DFT results

r2SCAN+rVV10 predicts that Hf$_{2}$Ni$_{2}$SiGe$_{3}$ (Amm2) has a volume per atom of 15.2 A^3/atom. r2SCAN+SOC gives Ta2Ti2WRu3 (P4mm) an E$_{f}$ of -0.50 eV atom⁻¹. MACE-MPA-0 (machine-learned potential) predicts that La$_{2}$PtGa$_{10}$ (I4/mmm) has an elastic constant C$_{44}$ of 31.72 GPa, a Poisson's ratio (Hill) of 0.314, a longitudinal wave velocity of the polycrystalline aggregate of 3.934 km s⁻¹, a speed of sound (shear waves, polycrystal) of 2.049 km s⁻¹ and a θ$_{D}$ from the mean sound velocity of 250.7 K. When SnS2 (2H, P-3m1) is measured, the band gap is 2.2 eV (indirect). hybrid DFT (HSE06) gives SnS$_{2}$ (tin(IV) sulfide) (R$\bar{3}$m) a calculated VBM–CBM gap of 2.31 eV.